Calculated properties

| Compound | System | Method | Remark | Result |
|---|---|---|---|---|
| the aqueous cleavage of the Si-Si bond of Si(SiH3)F2-SiH3 (a cluster model of silicon) by water | 4 further explicit waters, in pure water, associative path | PBE0-D3(BJ)/SMD//B3LYP-D4 | this method missed its lab check; the change with temperature is unreliable | log₁₀(k_TST/s⁻¹) per bond (pure H₂O, 80 °C) 0.5; log₁₀(k_TST/s⁻¹) per bond (pure H₂O, 160 °C) 1.0 |
| aqueous Al-O scission with the HF/H3O⁺ pair as the etchant (AlF2(H2O)-OAl(OH)2(H2O) cluster for Al2O3) | route starting with metal binding of the new group, in 1 M pre-associated etchant with 3 extra explicit solvent waters | ωB97M-V/C-PCM//B3LYP-D4 | this method missed its lab check; the change with temperature is unreliable; the metal has fewer neighbors than in many solids, so may react far more easily than its film; the metal may hold too few waters; ωB97M-V's barriers on metals are below measured ones; forms with a further bridge, which can be much lower, were left out | per-bond log10 TST rate (rate in s⁻¹) for 1 M preassociated etchant at T = 80 °C 6.3 |
| aqueous-phase HF attack that cleaves the Hf–O bond of the Hf-silicate model cluster Hf(OSiH3)2(OH)-OSiH3 | 1 M etchant, 3 more waters treated explicitly, bond from the metal to the incoming group forms first | ωB97M-V/C-PCM//B3LYP-D4 | this method missed its lab check; the change with temperature is unreliable; the metal has fewer neighbors than in many solids, so may react far more easily than its film; the metal may hold too few waters; ωB97M-V's barriers on metals are below measured ones; forms with a further bridge, which can be much lower, were left out | lg(k/s⁻¹) per bond from Eyring theory at 80 °C and c(etchant) = 1 mol/L 3.5 |
| the aqueous cleavage of the Si-O bond of Si-OH at a bridgehead of the cage Si(OSiH2O)3SiH (a cluster model of SiO2) by H3PO4 | 3 further explicit waters, etchant at 1 mol/L, associative path | PBE0-D3(BJ)/SMD//B3LYP-D4 | this method missed its lab check; the change with temperature is unreliable | lg(k/s⁻¹) per bond from Eyring theory at 80 °C and c(etchant) = 1 mol/L 1.5; lg(k/s⁻¹) per bond from Eyring theory at 160 °C and c(etchant) = 1 mol/L 1.5 |
| Al–O bond cleavage in AlCl2(H2O)-OAl(OH)2(H2O) (a cluster model of Al2O3) by HF in aqueous solution | 1 M etchant, 3 more waters treated explicitly, bond from the metal to the incoming group forms first | r²SCAN-D4/SMD//B3LYP-D4 | this method missed its lab check; the change with temperature is unreliable; the metal has fewer neighbors than in many solids, so may react far more easily than its film; the metal may hold too few waters; ωB97M-V's barriers on metals are below measured ones; forms with a further bridge, which can be much lower, were left out | lg(k/s⁻¹) per bond from Eyring theory at 80 °C and c(etchant) = 1 mol/L 6.9 |
| HF2⁻-induced In–O cleavage of the anionic indium silicate cluster model [In(OH)3-OSi(OH)3]⁻ in water | 1 M etchant, 3 more waters treated explicitly, bond from the metal to the incoming group forms first | LC-ωPBE-D3(BJ)/SMD//B3LYP-D4 | this method missed its lab check; the change with temperature is unreliable; continuum solvation is poor at so high a charge; the metal has fewer neighbors than in many solids, so may react far more easily than its film; the metal may hold too few waters; ωB97M-V's barriers on metals are below measured ones; forms with a further bridge, which can be much lower, were left out | lg(k/s⁻¹) per bond from Eyring theory at 80 °C and c(etchant) = 1 mol/L 9.5 |
| breaking of the In-O bond in a cluster model of In2O3, In(OH)F(H2O)-OIn(OH)2(H2O), by aqueous H2O2 along a pathway that preserves the latter's O-O bond | 1 M etchant, 3 more waters treated explicitly, bond from the metal to the incoming group forms first | PBE0-D3(BJ)/SMD//B3LYP-D4 | this method missed its lab check; the change with temperature is unreliable; the metal has fewer neighbors than in many solids, so may react far more easily than its film; the metal may hold too few waters; ωB97M-V's barriers on metals are below measured ones; forms with a further bridge, which can be much lower, were left out | lg(k/s⁻¹) per bond from Eyring theory at 80 °C and c(etchant) = 1 mol/L 7.1 |
| aqueous reaction in which HF breaks the Ge-Ge bond of the Ge model cluster Ge(GeH3)(OH)2-GeH3 | no extra explicit H2O, [etchant] = 1 M, direct route, no adduct | ωB97M-V/C-PCM//B3LYP-D4 | this method missed its lab check; the change with temperature is unreliable; ωB97M-V's barriers for Ge and SiGe are far above those from measured etch rates | lg(k/s⁻¹) per bond from Eyring theory at 80 °C and c(etchant) = 1 mol/L -15.2 |
| H3PO4-induced splitting of the Si–N bond in a water-solvated silicon nitride cluster (Si(OH)3-NHSiH3) | 6 additional explicit water molecules, 1 M etchant, associative mechanism | LC-ωPBE-D3(BJ)/SMD//B3LYP-D4 | this method missed its lab check; the change with temperature is unreliable; ωB97M-V's Si-N barriers are far below those from measured etch rates | lg(k/s⁻¹) per bond from Eyring theory at 80 °C and c(etchant) = 1 mol/L 5.5; lg(k/s⁻¹) per bond from Eyring theory at 160 °C and c(etchant) = 1 mol/L 4.9 |
| aqueous GeF3-OSiH3 + HCl reaction (Ge–O cleavage, SiGe oxide cluster model) | reactants plus 3 explicit H2O, preformed etchant complex conc. 1 M, associative mechanism | PBE0-D3(BJ)/SMD//B3LYP-D4 | this method missed its lab check; the change with temperature is unreliable | per-bond log10 TST rate (rate in s⁻¹) for 1 M preassociated etchant at T = 80 °C 7.2 |
| cleavage of the Ge–O bond of GeH3-OH by F⁻ in water | 3 additional explicit water molecules, 1 M etchant, associative mechanism | ωB97M-V/C-PCM//B3LYP-D4 | this method missed its lab check; rough, as its top isn't a saddle | lg(k/s⁻¹) per bond from Eyring theory at 25 °C and c(etchant) = 1 mol/L -3.9 |
| Ti–O bond cleavage in Ti(OH)3-OTi(OH)3 (a cluster model of TiO2) by HCl in aqueous solution | route starting with metal binding of the new group, in 1 M pre-associated etchant with 3 extra explicit solvent waters | r²SCAN-D4/SMD//B3LYP-D4 | this method missed its lab check; the change with temperature is unreliable; the metal has fewer neighbors than in many solids, so may react far more easily than its film; the metal may hold too few waters; ωB97M-V's barriers on metals are below measured ones; forms with a further bridge, which can be much lower, were left out | per-bond log10 TST rate (rate in s⁻¹) for 1 M preassociated etchant at T = 80 °C 4.6 |
| aqueous oxidation of the Si-Ge bond of SiH2-Ge on an edge of a ten-atom cage cut from silicon and capped with H, as on a (100) face, with Si elsewhere (a cluster model of SiGe) by HO2⁻ | 3 additional explicit water molecules, 1 M etchant, stepwise oxidation | ωB97M-V/C-PCM//B3LYP-D4 | this method missed its lab check; the change with temperature is unreliable; ωB97M-V's barriers for Ge and SiGe are far above those from measured etch rates | lg(k/s⁻¹) per bond from Eyring theory at 80 °C and c(etchant) = 1 mol/L 5.4 |
| the aqueous cleavage of the Si-H bond of SiF3-H by water (helped by NH3) | 3 further explicit waters, etchant at 1 mol/L, associative path | r²SCAN-D4/SMD//B3LYP-D4 | this method missed its lab check; the change with temperature is unreliable | lg(k/s⁻¹) per bond from Eyring theory at 80 °C and c(etchant) = 1 mol/L 2.2 |
| peroxyacetic acid oxidation of the Ge-Ge bond in GeH(SiH3)2-GeH3, a cluster model of SiGe, in water | microsolvated by 3 additional waters, 1 mol/L etchant, concerted oxidation | ωB97M-V/SMD//B3LYP-D4 | this method missed its lab check; B3LYP-D4 and ωB97M-V disagree, so the saddle may be misplaced; probably too high, as this functional overestimates saddles with a long O-O bond; ωB97M-V's barriers for Ge and SiGe are far above those from measured etch rates | lg(k/s⁻¹) per bond from Eyring theory at 25 °C and c(etchant) = 1 mol/L -13.7; common logarithm of the per-bond second-order rate constant k2 in L mol⁻¹ s⁻¹ (Eyring theory, 25 °C, infinite dilution) -13.7 |
| the aqueous oxidation of the Si-Si bond of SiF-Si across the dimer of a nine-atom cage cut from Si(100) and capped with H (a cluster model of silicon) by HO2⁻ | 3 further explicit waters, etchant at 1 mol/L, multistep oxidation | r²SCAN-D4/SMD//B3LYP-D4 | this method missed its lab check; the change with temperature is unreliable; rough, as its top isn't a saddle | lg(k/s⁻¹) per bond from Eyring theory at 80 °C and c(etchant) = 1 mol/L 7.5 |